DFT results

gas-phase dissociation Sn(hmds)(OH)⁺ → Sn(OH) + hmds⁺ (rearranged), hmds: bis(trimethylsilyl)amido by ωB97M-V//ωB97X-D3(BJ) (remark: not checked against measurements) -> ΔE_diss(0 K) 1.28 eV
Pca2_1 Hf₀.₅Zr₀.₅O₂ (111) slab in vacuum (5 cation layers), 1:1 replacement of O with NH on both faces, 2 per face per 45 Å² cell, Hf and Zr occupying alternate planes, polar along c by r2SCAN+rVV10 (remark: not checked against measurements) -> mid-film polar displacement δz (cations relative to anions, z toward the positive face) 0.074 Å
bilayer of α-In2Se3-type In2Te3 (fourfold side down) sliding from AbBcA BcCaB to AbBcA CaAbC stacking, site order: bottom to top, uppercase = anion by LDA (remark: not checked against measurements; rough, as the gap is nearly or fully closed; a layer's own planes slip at some shifts, so it may keep its form only by symmetry; the LDA lacks long-range dispersion) -> interlayer binding energy (in AbBcA BcCaB stacking) 13.72 meV/Å²
tetragonal BaTiO₃ [P4mm, #99], Pt replacing Ti by r2SCAN with HSE06 band edges (remark: the perfect host is probably unstable at 0 K) -> upper limit of the stable charge-state range 3 e, lowest thermodynamically stable charge state -2 e
hexagonal NbB₂ [P6/mmm, #191], Bi replacing B by PBEsol on r2SCAN geometries (remark: not checked against measurements) -> solution energy of Bi relative to bulk Bi and bulk B 12.05 eV
tetragonal Ta₄N₃ [I4/mmm, #139], In replacing Ta, defect rock-salt structure with ordered vacancies, lowest of the crystallographically distinct sites by RPBE on r2SCAN geometries (remark: not checked against measurements) -> solution energy of In relative to bulk In and bulk Ta 3.50 eV
amorphous In-Ga-Zn oxide (In:Ga:Zn = 2:1:3), In atom (neighbours O at 2.07, 2.14, 2.17 and 2.23 Å; H at 1.97 Å; nearest metal Zn at 3.22 Å; 1.97 Å from the defect) at an O vacancy holding one H (charge +1; as H on metal; the missing O was bonded to 2 In and 1 Ga; nearest metals In at 2.1 Å, In at 2.3 Å, Ga at 2.7 Å, Zn at 3.0 Å and Ga at 3.2 Å) by LAK ΔSCF on r2SCAN geometries (remark: not checked against measurements; a learned potential made the glass; includes a lasting rearrangement of the glass; without the cell's charged background, about 0.2 eV higher per unit of positive charge) -> ΔBE(In 3d) relative to the In mean in the defect-free film 0.55 eV
α-cristobalite SiO₂(101) with a single-silanol density of 4.9 nm⁻², band of the bend of OH bonded to Si (mixed with the Si-O stretch of OH bonded to Si; motion of the slab's own bonds; one mode per cell) at the reacting site before the step O-H* + Si(nPr)Cl3 → O-Si(nPr)Cl2* + HCl, cell covering 1.6 square nanometres by PBEsol (remark: such values missed their lab check in r2SCAN+rVV10) -> ω_harm 991 1/cm
Mg at the Σ3 (110) twist grain boundary in bcc Mo, substituting for Mo, 1.19 solute atoms per nm² by r2SCAN + Landauer transport (remark: this method missed its lab check on pure metals' clean boundaries; the solute hardly binds there; the solute's site lies off the boundary plane; may not be converged) -> solute-induced increase in specific grain boundary resistance 0.128 fΩ m², specific resistance 0.888 fΩ m², mean electron reflectivity 50.7 %, G/A (Landauer) 0.5707 ×10¹⁵ S/m²
amorphous In-Ga-Zn-O (In:Ga:Zn = 1:4:1), 21 O atoms (those within 4 Å of the defect) at an O vacancy holding two H (charge 0; as two H on metals; the missing O was bonded to 2 Ga and 1 Zn; nearest metals Ga at 1.8 Å, Ga at 2.4 Å, Zn at 2.6 Å, Ga at 3.0 Å and Ga at 3.6 Å) by r²SCAN (remark: not checked against measurements; a learned potential made the glass; includes a lasting rearrangement of the glass) -> mean O 1s binding energy shift in the initial-state approximation, relative to the same atoms without the defect 0.07 eV
third transition state in the aqueous cleavage of the Si-O bond of Si(OH)3-OH by water (helped by F⁻), 3 further explicit waters, etchant at 1 mol/L, associative path; at this point: Si-O breaks by B3LYP-D4/C-PCM -> length of the Si–O bond to the leaving group 2.217 Å, modulus of the imaginary frequency ωi 124 1/cm
Si₄₀O₄₀N₁₈C₁₀H₁₄ model of amorphous SiOCN with 11 at.% hydrogen, reaction Si-O + HBr → Si-Br + H-O of one molecule with one Si-O bond, at one 1.67 Å bond picked for a low product, with the attacked Si bonded to 3 O and 1 C, and the leaving O to 2 Si at an angle of 153° to the bond, at the transition state by r2SCAN+rVV10 (remark: the glass is a bond-switching model) -> r(Si_attacked–O_leaving) 2.09 Å, separation between the Si under attack and the incoming molecule's Br 3.13 Å, r(Br_mol···H_transferred) 1.89 Å, distance between the leaving O and the transferred H 1.05 Å
the reaction Si3H8* → SiH3SiH2SiH2* + H* on Si-terminated tetragonal MoSi2(112) precovered with 14.5 F per nm², 1.24 nm² cell by RPBE//rev-vdW-DF2 (remark: the surface itself rearranges; the layer rearranges into a lower form than its reference; the layer has a lower arrangement that the search missed; the barrier may be far too high, as the path may not begin at the reactant's lowest pose; counts from the reactant's rearranged layer; the top may be too high, as its layer is in a higher form than the reactant's; may include a further rebuilding of the surface; the reactant is unbound in this method, so this means little) -> activation energy from the adsorbed reactant 2.18 eV
clean 2×1-reconstructed Si(001) surface, band of the bend of SiH bonded to Ge and two Si (2 modes per cell) at the reacting site after the step SiH3Cl(g) → SiH2Cl* + H* (at the two atoms of one dimer (bare Si and bare Ge)), cell covering 2.4 square nanometres by rev-vdW-DF2 (remark: not checked against measurements; the product may have lower forms) -> IR intensity per cell from the dynamic dipole normal to the surface 0.3 km/mol
metathesis reaction NbBr₅ + BCl₃ → NbBr₄Cl + BBrCl₂ in the gas phase by ωB97M-V//ωB97X-D3(BJ) (remark: not checked against measurements) -> enthalpy of the singlet transition state for step 1 of 2 relative to the separated reactants at 298 K 4.4 kJ mol⁻¹
interstitial H near the interface of amorphous La2O3 on amorphous SiO2, 5.3 Å into the amorphous La2O3 from interface 2, bonded to 1 O at charge +1, bonded to 3 La at charge -1 by r²SCAN (remark: one site in one model; a metastable level in HSE06; the H stays a proton, with its electrons on the stack's own atoms; not converged with the cell's size; the same calculation in HSE06 missed its lab check) -> Fermi level above the amorphous La₂O₃ VBM at which charge states +1 and 0 have equal formation energy 3.47 eV, Fermi level above the amorphous La₂O₃ VBM at which charge states 0 and -1 have equal formation energy 1.56 eV